Computed values

Task: estimate the DFT-HSE06 result for Rb2ZnBeFeTe4 (I222).
Answer: computed smallest direct band-gap energy Eg,dir 2.62 eV

Task: estimate the DFT-HSE06 result for Sr₃La₃Zn₂RuO₁₂ (#8).
Answer: computed smallest direct band-gap energy Eg,dir 1.95 eV